{"formula": "tetragonal LuB2C2", "sg": "P4/mbm", "case": "r2SCAN structure", "xc": "LAK + Boltzmann transport with a constant mean free path", "remark": "the same calculation in r2SCAN missed its lab check", "low-field ordinary Hall constant at 295 K for a field applied along the a direction (positive if hole-like) [×10⁻¹⁰ m³/C]": -3.28, "295 K low-field ordinary Hall coefficient (B along c, electrons negative, holes positive) [×10⁻¹⁰ m³/C]": -1.49, "orientationally averaged weak-field ordinary Hall coefficient at 295 K [×10⁻¹⁰ m³/C]": -2.68}
{"formula": "free pair of neutral aluminum and osmium atoms", "case": "lowest electronic state found", "xc": "scalar-relativistic r2SCAN", "HOMO eigenvalue at an interatomic distance of 2 Å [eV]": -4.32, "HOMO eigenvalue at an interatomic distance of 2.2 Å [eV]": -4.50}
{"formula": "vapor-phase oxidative addition (OA) step CuI + HCl → CuHClI", "xc": "transition-state theory with Eckart tunneling on PW6B95-D3(BJ)//ωB97X-D3(BJ)", "remark": "the same calculation in ωB97M-V missed its lab check on rates; needs a change of spin, so may be far slower; may be far slower at low pressure; a path in another spin may be far faster", "decadic logarithm of the infinite-pressure rate coefficient in cm³ s⁻¹ molecule⁻¹ for the triplet route at 100 °C": -43.8, "decadic logarithm of the infinite-pressure rate coefficient in cm³ s⁻¹ molecule⁻¹ for the triplet route at 200 °C": -36.9, "decadic logarithm of the infinite-pressure rate coefficient in cm³ s⁻¹ molecule⁻¹ for the triplet route at 300 °C": -32.4, "decadic logarithm of the infinite-pressure rate coefficient in cm³ s⁻¹ molecule⁻¹ for the triplet route at 400 °C": -29.2}
{"formula": "monoclinic ordered Ga0.125Al0.875N", "sg": "Cm", "case": "carbon-on-aluminum substitution, an ordered alloy, on the 4b site with 4 N neighbours at a mean 1.89 Å", "xc": "r2SCAN with HSE06 band edges", "remark": "the host's gap may be too narrow; this method missed its lab check", "(+1/0) defect level above the top of the valence band [eV]": 3.68, "(+1/0) defect level below the bottom of the conduction band [eV]": 1.55, "(0/−1) defect level above the top of the valence band [eV]": 4.14, "(0/−1) defect level below the bottom of the conduction band [eV]": 1.09}